crystal, system, method, remark, smallest-magnitude principal value of the ¹⁷O hyperfine tensor [MHz], ¹⁷O HFC principal value Aii (second largest in magnitude) [MHz], oxygen-17 hyperfine interaction tensor eigenvalue farthest from zero [MHz], core spin-polarisation contribution to A_iso(¹⁷O) [MHz]
baddeleyite-type HfO2, "point defect Ir_Hf, charge -2, spin 1/2, about C1 symmetry, nucleus: O with 2 Hf at 1.94 to 1.95 Å, 2.96 Å from the atom with the most spin", DFT-HSE06, this charge is never the stable one, -1.72, -1.83, -6.35, 0.94